DFT results

Formula, Symmetry, Case, Theory, Remark, Result
diamond cubic Si, Fd-3m, "Ag on Si's site, charge -2, spin 1/2, about C1 symmetry, nucleus: Si with 4 Si at 2.36 to 2.37 Å, 7.64 Å from the atom with the most spin", DD-PBE0 on HSE06 geometries, the isotropic part lacks core polarization, Fermi-contact hyperfine coupling a for silicon-29 -30.2 MHz; ²⁹Si anisotropic HFCC A_aniso (A∥ = A_iso + 2A_aniso) -3.35 MHz
180° wall between polar domains on the (21-30) plane of wurtzite GaN, -, "an IDB* with a kink every 2½ cells, whose step moves those kinks, at -4% biaxial strain across the polar axis", HSE06 on r²SCAN+rVV10 geometries, not checked against measurements; small changes of the gap are unreliable, "calculated band gap (of a single domain, on the supercell's k-mesh) 3.3 eV; calculated band gap (with the walls, on the supercell's k-mesh) 3.4 eV; ΔE_VBM relative to a single domain -0.03 eV; conduction band edge energy referenced to the single-domain conduction band edge 0.08 eV"
atomic O adsorbed on bare β-Ga2O3(010), -, coverage 0.73 per nm², r²SCAN+rVV10, "the gap nearly closes, so it's sensitive to the cell and method; the surface is metastable, as it has a lower form", shortest bond from adsorbate O to surface Ga 1.93 Å
the reaction SiI2N(C(CH3)(NCH3))(CH3)* → SiIN(C(CH3)(NCH3))(CH3)* + I* on Si-terminated IrSi(011) (axes b < a < c), -, -, harmonic transition-state theory on RPBE//rev-vdW-DF2, "no saddle, as the path falls straight to the products", "base-10 logarithm of the forward reaction rate constant in s⁻¹ at 200 °C 9.6; base-10 logarithm of the forward reaction rate constant in s⁻¹ at 300 °C 10.0; base-10 logarithm of the forward reaction rate constant in s⁻¹ at 400 °C 10.3; common logarithm of the rate constant of the back reaction in s⁻¹ per site, at 300 °C and unit coverages 1.2"
Si2H6 adsorbed on freestanding graphene, -, "coverage 0.77 per nm², intact", rev-vdW-DF2//r²SCAN+rVV10, not checked against measurements, adsorption energy (negative if bound) -0.29 eV
free-standing rutile (P42/mnm) TiO2(001) slab with 10 cation layers, -, "2×2 cell, with 8 H2O taken up on each face per 84 Å² cell", r²SCAN+rVV10, not checked against measurements, mean surface M–(μ_1-H2O) distance 2.19 Å; average Bader charge of surface H2O bonded to 1 cation 0.01 e
HF2⁻-mediated In–O bond scission in the In2O3 model cluster In(OH)2(H2O)-OIn(OH)2(H2O) in water, -, "3 further explicit waters, etchant at 1 mol/L, a path on which the metal first binds the new group", LC-ωPBE-D3(BJ)/SMD//B3LYP-D4, "this method missed its lab check; includes the metal's uptake of water; the metal may hold too few waters; forms with a further bridge, which can be much lower, were left out", "ΔG(separated reactants → reactant complex) at 25 °C -22.0 kJ mol⁻¹; activation free energy from the separated reactants to the first transition state (In–F bond formation) at 25 °C -14.7 kJ mol⁻¹; free energy of intermediate 1 (bond not yet cleaved, new ligand other than water bound to the metal) at 25 °C with respect to the separated reactants -55.9 kJ mol⁻¹; Gibbs free energy of TS2 (In–F bond formation) relative to the separated reactants at 25 °C -37.7 kJ mol⁻¹; G_rel of intermediate 2 after coordination of a new non-water ligand to the metal and before bond cleavage (25 °C, reference: separated reactants) -73.6 kJ mol⁻¹; G(TS3, In-O breaking) − ΣG(isolated reactants) at 25 °C -43.9 kJ mol⁻¹"
amorphous In-Ga oxide (In:Ga = 1:1), -, "In atom (bonded to 6 O at 2.08 to 2.33 Å), defect-free, quenched sample 4", LAK on r²SCAN geometries, "such values missed their lab check, which had only other elements; a learned potential made the glass", ¹¹⁵In NQCC (C_Q) -166 MHz
W2C, P-31m, interstitial Ru, r²SCAN, not checked against measurements, solution energy of Ru relative to bulk Ru 5.04 eV
SiBrI2(ads) → SiBrI(ads) + I(ads) on Si-terminated TaSi2(10-12), -, -, RPBE//rev-vdW-DF2, -, "intrinsic activation energy of the surface step, from the adsorbed reactant 0.11 eV"
the reaction CH3NHCH2C* → CH3NHCHC* + H* on Ni(111), -, -, optB88-vdW//rev-vdW-DF2, the same calculation in rev-vdW-DF2 missed its lab check, "intrinsic activation energy of the surface step, from the adsorbed reactant 0.75 eV"
amorphous oxide with a metal composition of In:Ga:Zn = 1:1:2, -, "O atom (bonded to 2 In and 1 Zn; 2.87 Å from the defect) at interstitial H (charge -1; as a hydroxyl; nearest metals Ga at 2.5 Å, In at 2.7 Å, Ga at 2.8 Å, In at 3.0 Å and Zn at 3.1 Å)", HSE06 on r²SCAN geometries, "such values missed their lab check; a learned potential made the glass; the structure isn't a minimum in HSE06; metals trap two of the electrons, and in HSE06 such forms are almost never as stable as charge +1; includes a lasting rearrangement of the glass", ¹⁷O quadrupolar coupling constant C_Q 5.91 MHz